Calculated properties

We ran HSE on a Mo substitutional on Si (Mo<sub>Si</sub>) in 3C-carborundum (space group F-43m) (3C polytype, charge +1, spin 1/2, about D2d symmetry, nucleus: Mo with 4 C at 1.98 Å, part of the defect and with the most spin) (remark: not checked against measurements) and found that its C<sub>Q</sub>(⁹⁵Mo) is -5.47 MHz and its electric field gradient asymmetry parameter is 0.00.